Calculated properties

Calculations on the (001) surface of YIn2N3 [Immm] (19.9 Å film) with DFT (PBEsol) yield a work function of 4.9 eV.
Calculations on the rock-salt ZrC(001) surface [Fm-3m] (film thickness 14.1 Å) with DFT (PBE) yield a surface energy of 1.6 J/m². In experiments on ZrC (Fm-3m), the mean surface energy is 0.9 J/m².
With DFT (PBE), we obtain for the point defect Sb_Mg (next to 2 P and 2 Se) in Mg4 P2 Se1 [P4/mmm] (site fraction 1/16) a substitution energy of 0.9 eV.
With DFT (PBE), we obtain for the Cd1 Mn1 Te2(11-20) surface [P3m1] (film thickness 6.8 Å) (remark: not the ground state) an electron affinity of 4.4 eV.